Simulation summary

Crystal & System & Method & Result \\
\hline
[Ru(C$_{2}$H$_{3}$N$_{3}$)(OH)(H$_{2}$O)$_{4}$]²⁺ in aqueous solution & octahedral, doublet, ligand bound by 1 ring N, protonated at ring N; ligand, in any protonation state: 1,2,4-triazole & ωB97M-V/SMD//B3LYP-D4 with no outer waters & Wiberg index of the bond between ruthenium and the ligand's endocyclic nitrogen 0.47; bond order between ruthenium and coordinated OH⁻ from Wiberg analysis 0.80; minimum ruthenium–water Wiberg bond index 0.26; max. WBI(Ru–OH2) 0.37 \\
[Ru(C$_{5}$H$_{5}$N)(H$_{2}$O)$_{5}$]³⁺(aq) & octahedral, doublet, ligand bound by 1 ring N; ligand, in any protonation state: pyridine & ωB97M-V/SMD//B3LYP-D4 with no outer waters & Wiberg index of the bond between ruthenium and the ligand's endocyclic nitrogen 0.49; minimum ruthenium–water Wiberg bond index 0.28; max. WBI(Ru–OH2) 0.41 \\
[Ru(C$_{6}$H$_{5}$N$_{3}$)(H$_{2}$O)$_{5}$]³⁺(aq) & octahedral, doublet, ligand bound by 1 ring N, protonated at ring N; ligand, in any protonation state: benzotriazole & ωB97M-V/SMD//B3LYP-D4 with no outer waters & Wiberg index of the bond between ruthenium and the ligand's endocyclic nitrogen 0.52; minimum ruthenium–water Wiberg bond index 0.33; max. WBI(Ru–OH2) 0.40 \\
[Ru(C$_{6}$H$_{5}$N$_{3}$)(OH)(H$_{2}$O)$_{4}$]²⁺ in aqueous solution & octahedral, doublet, ligand bound by 1 ring N, protonated at ring N; ligand, in any protonation state: benzotriazole & ωB97M-V/SMD//B3LYP-D4 with no outer waters & Wiberg index of the bond between ruthenium and the ligand's endocyclic nitrogen 0.47; bond order between ruthenium and coordinated OH⁻ from Wiberg analysis 0.80; minimum ruthenium–water Wiberg bond index 0.27; max. WBI(Ru–OH2) 0.36 \\
[Ru(C$_{3}$H$_{4}$N$_{2}$)(H$_{2}$O)$_{5}$]²⁺ in aqueous solution & octahedral, singlet, ligand bound by 1 ring N, protonated at ring N; ligand, in any protonation state: pyrazole & ωB97M-V/SMD//B3LYP-D4 with no outer waters & Wiberg index of the bond between ruthenium and the ligand's endocyclic nitrogen 0.47; minimum ruthenium–water Wiberg bond index 0.24; max. WBI(Ru–OH2) 0.29 \\